In7As5Te3 in Cm
functional: hybrid DFT (HSE06)
calculated energy gap: 0.80 eV